With r²SCAN+rVV10, we obtain for CaFeSi (P4/nmm) a density of 3.61 g/cm³, an energy above competing phases of 62 meV/atom, a cohesive energy of 4.35 eV/atom and a states at Fermi level of 0.10 per eV per atom.
Calculations on CaHg₄F₁₀ (R3̄m) with r²SCAN+rVV10 yield a density of 8.23 g/cm³, an energy above competing phases of 7 meV/atom and a cohesive energy of 3.12 eV/atom.
Calculations on Mn₂GeO₄ (I4̄2m) with r²SCAN+U yield a density of 4.03 g/cm³. Experimentally, Mn2GeO4 (δ, Sr2PbO4 type, Pbam) has a density of 5.68 g/cm³ (X-ray density).
With r²SCAN, we obtain for wurtzite-derived MgGeN₂ a density of 4.42 g/cm³, an energy above competing phases of -255 meV/atom and a cohesive energy of 4.53 eV/atom. In the lab, MgGeN2 (Pna21) shows a density of 4.41 g/cm³ (X-ray density, X-ray powder diffraction).
With r²SCAN, we obtain for KNiRuF₆ (P1) a density of 3.73 g/cm³, an energy above competing phases of 59 meV/atom and a cohesive energy of 4.17 eV/atom.
With PBE, we obtain for LiSr2ReH6 (Fm-3m) a density of 5.48 g/cm³, an energy above competing phases of 12 meV/atom and a cohesive energy of 3.05 eV/atom.
With r²SCAN, we obtain for Al₂CrTe₄ (I4/m) a density of 4.57 g/cm³, an energy above competing phases of 63 meV/atom and a cohesive energy of 3.28 eV/atom.
Calculations on LuMn₄GeP (Pmn2₁) with r²SCAN yield a density of 7.76 g/cm³, an energy above competing phases of 42 meV/atom, a cohesive energy of 4.06 eV/atom and a states at Fermi level of 0.55 per eV per atom.